Ni2ZrSc [Amm2]; SevenNet-l3i5 (machine-learned potential); bulk modulus 115 GPa
Cs2GaCl5 [I4mm]; AM05 (remark: doubtful); directional harmonic mean hole mass ⟨1/m_h*⟩⁻¹ 3.322 m₀
Mg6ZnO7 [I4/mmm], +0.8% biaxial strain in the (110) plane; PET-OMAD-S (machine-learned potential); mean atomic volume 10 Å³ per atom
GaInMnTe4 [I-4], keeping the MgInGaTe4 lattice; DFT (PBEsol); net spin moment 0.7 μ_B/atom
ZrTiPd [I4mm]; MS2 (remark: doubtful: it includes the strain energy of another functional's geometry); heat of formation -0.5 eV atom⁻¹
ZnSrBaSi [R3m]; DFT (PBEsol); theoretical band gap 0.0 eV
C15 Cr2Nb, under biaxial strain of +1% in the (001) plane; r2SCAN meta-GGA; theoretical band gap 0.0 eV
IO2F (iodine dioxide fluoride) [Cc]; SevenNet-0+D3(BJ) (machine-learned potential); mean atomic volume 16 Å³ per atom